Calculated properties

monoclinic CuP4Se3Cl (P21/c, #14) was studied in r²SCAN+rVV10 shifted to the HSE06 gap, where its computed blueshift of the absorption onset from the bandgap equals 0.07 eV, its direct absorption onset at α = 10 μm⁻¹ equals 3.07 eV, its α_direct at λ = 589 nm equals 0.00 per μm and its ideal solar conversion efficiency of a 0.5 micron thick PV cell without phonon-assisted absorption equals 11.1 %.

Within r²SCAN+U+rVV10 shifted to the HSE06 gap, triclinic K2HgMnCl6 (P-1, #2) is found to have a computed blueshift of the absorption onset from the bandgap of 0.86 eV, a direct absorption onset at α = 10 μm⁻¹ of 3.61 eV, an α_direct at λ = 589 nm of 0.00 per μm and an ideal solar conversion efficiency of a 0.5 micron thick PV cell without phonon-assisted absorption of 3.7 %.

RbYTe2 (P63/mmc) was studied in r²SCAN shifted to the HSE06 gap + SOC, where its computed blueshift of the absorption onset from the bandgap equals 0.92 eV, its direct absorption onset at α = 10 μm⁻¹ equals 2.80 eV, its α_direct at λ = 589 nm equals 0.00 per μm and its ideal solar conversion efficiency of a 0.5 micron thick PV cell without phonon-assisted absorption equals 5.4 %.

orthorhombic Ag2TeSeS2 (Cmc21, #36) was studied in r²SCAN+rVV10 shifted to the HSE06 gap, where its computed blueshift of the absorption onset from the bandgap equals 0.46 eV, its direct absorption onset at α = 10 μm⁻¹ equals 2.47 eV, its α_direct at λ = 589 nm equals 0.00 per μm and its ideal solar conversion efficiency of a 0.5 micron thick PV cell without phonon-assisted absorption equals 12.7 %.

Within r²SCAN+U shifted to the HSE06 gap, CoV3(PO4)4 (P1) is found to have a computed blueshift of the absorption onset from the bandgap of 0.18 eV, a direct absorption onset at α = 10 μm⁻¹ of 1.84 eV, an α_direct at λ = 589 nm of 8.4 per μm and an ideal solar conversion efficiency of a 0.5 micron thick PV cell without phonon-assisted absorption of 24.0 %.

Within r²SCAN+rVV10 shifted to the HSE06 gap, trigonal Nb3SeI4Br3 (P3m1, #156) is found to have a computed blueshift of the absorption onset from the bandgap of 0.00 eV, a direct absorption onset at α = 10 μm⁻¹ of 1.71 eV, an α_direct at λ = 589 nm of 13 per μm and an ideal solar conversion efficiency of a 0.5 micron thick PV cell without phonon-assisted absorption of 32.1 %.

Within r²SCAN+rVV10 shifted to the HSE06 gap, C28H20N2 (P-1) is found to have a computed blueshift of the absorption onset from the bandgap of 0.06 eV, a direct absorption onset at α = 10 μm⁻¹ of 2.33 eV, an α_direct at λ = 589 nm of 0.00 per μm and an ideal solar conversion efficiency of a 0.5 micron thick PV cell without phonon-assisted absorption of 10.4 %.

tetragonal CaThN2 (I41/amd, #141) was studied in r²SCAN shifted to the HSE06 gap + SOC, where its computed blueshift of the absorption onset from the bandgap equals 0.68 eV, its direct absorption onset at α = 10 μm⁻¹ equals 2.82 eV, its α_direct at λ = 589 nm equals 0.44 per μm and its ideal solar conversion efficiency of a 0.5 micron thick PV cell without phonon-assisted absorption equals 15.9 %.

Within r²SCAN shifted to the HSE06 gap, hexagonal Y2CSe (P63/mmc, #194) is found to have a computed blueshift of the absorption onset from the bandgap of 0.50 eV, a direct absorption onset at α = 10 μm⁻¹ of 1.32 eV, an α_direct at λ = 589 nm of 19 per μm and an ideal solar conversion efficiency of a 0.5 micron thick PV cell without phonon-assisted absorption of 10.7 %.

Within r²SCAN+rVV10 shifted to the HSE06 gap, Na3Sc2SbTe6 (C2/m) is found to have a computed blueshift of the absorption onset from the bandgap of 0.26 eV, a direct absorption onset at α = 10 μm⁻¹ of 2.25 eV, an α_direct at λ = 589 nm of 0.00 per μm and an ideal solar conversion efficiency of a 0.5 micron thick PV cell without phonon-assisted absorption of 15.5 %.

Within r²SCAN+rVV10 shifted to the HSE06 gap, trigonal Pb2SCl2 (P-3m1, #164) is found to have a computed blueshift of the absorption onset from the bandgap of 0.60 eV, a direct absorption onset at α = 10 μm⁻¹ of 3.47 eV, an α_direct at λ = 589 nm of 0.00 per μm and an ideal solar conversion efficiency of a 0.5 micron thick PV cell without phonon-assisted absorption of 8.1 %.

Within r²SCAN+rVV10 shifted to the HSE06 gap, monoclinic Cs2Sc2TiS6 (C2/m, #12) is found to have a computed blueshift of the absorption onset from the bandgap of 0.37 eV, a direct absorption onset at α = 10 μm⁻¹ of 2.43 eV, an α_direct at λ = 589 nm of 0.00 per μm and an ideal solar conversion efficiency of a 0.5 micron thick PV cell without phonon-assisted absorption of 13.0 %.

orthorhombic Ag3Cl2F (Cmc21, #36) was studied in r²SCAN shifted to the HSE06 gap, where its computed blueshift of the absorption onset from the bandgap equals 0.89 eV, its direct absorption onset at α = 10 μm⁻¹ equals 4.25 eV, its α_direct at λ = 589 nm equals 0.00 per μm and its ideal solar conversion efficiency of a 0.5 micron thick PV cell without phonon-assisted absorption equals 6.7 %.

triclinic CoS6F2 (P-1, #2) was studied in r²SCAN+rVV10 shifted to the HSE06 gap, where its computed blueshift of the absorption onset from the bandgap equals 0.82 eV, its direct absorption onset at α = 10 μm⁻¹ equals 3.90 eV, its α_direct at λ = 589 nm equals 0.00 per μm and its ideal solar conversion efficiency of a 0.5 micron thick PV cell without phonon-assisted absorption equals 4.9 %.

monoclinic (N2H5)2(C6O4Cl2) (P21/c, #14) was studied in r²SCAN+rVV10 shifted to the HSE06 gap, where its computed blueshift of the absorption onset from the bandgap equals 0.08 eV, its direct absorption onset at α = 10 μm⁻¹ equals 3.15 eV, its α_direct at λ = 589 nm equals 0.00 per μm and its ideal solar conversion efficiency of a 0.5 micron thick PV cell without phonon-assisted absorption equals 7.4 %.

monoclinic Hf3TeCl7 (Cm, #8) was studied in r²SCAN+rVV10 shifted to the HSE06 gap, where its computed blueshift of the absorption onset from the bandgap equals 0.22 eV, its direct absorption onset at α = 10 μm⁻¹ equals 2.85 eV, its α_direct at λ = 589 nm equals 1.5 per μm and its ideal solar conversion efficiency of a 0.5 micron thick PV cell without phonon-assisted absorption equals 20.9 %.